Simulation summary

a-SiO2 slab with 4.1 surface OH per nm², reaction O-H* + MoO2Cl2 → O-MoO2Cl* + HCl at a full inhibitor layer of dichlorodimethylsilane (bound by SiMe2Cl2 + H* → SiC2H6Cl* + HCl; 2.8 per nm²), less one molecule per cell,, 1.45 nm² cell, gas at 10 Pa by transition-state theory on HSE06-D3(BJ)//r2SCAN+rVV10 (remark: not checked against measurements; one patch of a glass that a learned potential made; the slab has a lower form; with estimated vibrations) -> log10(r_net / s⁻¹) per site at 250 °C, competing reactions neglected -1.7, log10(r_net / s⁻¹) per site at 400 °C, competing reactions neglected -1.5, log10(r_net / s⁻¹) per site at 550 °C, competing reactions neglected -1.3